Computed values

Formula	Symmetry	System	Theory	Remark	Result
the gas-phase ion-pair formation e⁻ + ZnMe(dmp) → Zn(dmp)⁺ + CH3⁻ + e⁻	-	dmp: 3-dimethylaminopropyl	B2GP-PLYP-D3(BJ)//ωB97X-D3(BJ)	not checked against measurements	0 K thermochemical threshold energy 8.74 eV
Mo((CH3)3CNH2)(NH) adsorbed on Mo/N-terminated β-Mo2N(001)	-	-	r2SCAN+rVV10//rev-vdW-DF2	the same calculation in rev-vdW-DF2 missed its lab check	E_f (vs. Mo(s), CH4(g), NH3(g), H2(g)) 2.18 eV
zinc-blende ZnS	F-43m	interstitial H, in the lowest form on its migration path	r²SCAN	not checked against measurements	V_rel (q = -1, E_F = VBM) 3.5 Å³; Ω_rel for q = -1 with E_F at the conduction-band minimum -5.9 Å³
fluorinated rutile SnO2(110) (9.3 F/nm²)	-	reaction Sn* + 4 F* + 2 H2(g) → Sn vacancy + SnH2F2(g) + 2 HF(g) at a top Sn atom (originally bonded to 5 O and 1 F), 1.29 nm² supercell	r2SCAN+rVV10	this method missed its lab check on which materials etch; sensitive to the slab's thickness	overall reaction energy per atom removed 6.51 eV